1. Br4Cl2Rb2Te (I4/m): DFT-r2SCAN frequency of the lowest Γ-point optical mode (negative values denote imaginary frequencies) -26.99 cm⁻¹
2. AuBO2 (Cc), same cell size and shape as AgBO2: DFT-r2SCAN (remark: doubtful) average electronic part of the relative permittivity 4.354, long-wavelength refractive index n_∞ averaged over polarisation directions 2.087
3. AuTiZr (I4mm): DFT-PBEsol (remark: without LO-TO splitting) highest-frequency Γ mode without LO–TO splitting 256 cm⁻¹
4. delafossite CuO2Y (R-3m), under +4.5% shear between [11-20] and [1-100]: PET-OMat-S+D3(BJ) (machine-learned potential) directionally averaged lattice thermal conductivity κ_L at 300 K 14.21 W/(m·K), phonon thermal conductivity κ_ph in the plane normal to c at 300 K 13.02 W/(m·K), κ_L,c(300 K) 16.60 W/(m·K), isotopically pure lattice thermal conductivity κ_pure at 300 K, averaged over x, y and z 14.34 W/(m·K)
5. AsBeHZn (P3m1): DFT (LDA) N(E) within ~0.4 eV of E_F 0.187 states/eV per atom
6. K2BaMo2O8 (R-3m): r2SCAN+D3(BJ)-ATM (remark: doubtful) direction-averaged hole mass m_h (harmonic mean) 4.288 m₀
7. BeHgMg2Te4 (P-42m): MACE-MPA-0 (machine-learned potential) bulk elastic modulus 39 GPa
8. Al2GaN4Sc (P4mm): DFT (LDA) direction-averaged hole mass m_h (harmonic mean) 0.301 m₀
9. Li2PdIn (F-43m): DFT-PBEsol unit cell dimension a 6.310 Å, density ρ 6.216 g/cm³, mean NN distance 2.732 Å
10. MgO7Sb2Zn (C2): DFT-PBEsol heat of formation -1.57 eV per atom
11. Al3AsPSb (P3m1): PET-OMAD-S (machine-learned potential) G_VRH 31.84 GPa, isotropic Young's modulus in the Voigt–Reuss–Hill (VRH) scheme 82.00 GPa, c11 108.9 GPa, c12 43.36 GPa, c13 36.68 GPa, c33 128.4 GPa
12. Cs2LiAlCl6 (Fm-3m), at 1.5 GPa: DFT-r2SCAN calculated band gap 4.78 eV
13. B2Rh3Y (P6/mmm): PET-MAD-S 1.6 (machine-learned potential) (remark: without LO-TO splitting) highest-frequency Γ mode without LO–TO splitting 583 cm⁻¹
14. CdGeI4 (P2/m): r2SCAN+rVV10 calculated band gap 1.88 eV
15. MnS4SnTl2 (I-42m): N12 largest local magnetic moment (spin contribution) 4.079 Bohr magnetons
16. HfPt4 (I4/m): DFT-HSE06 calculated band gap 0.00 eV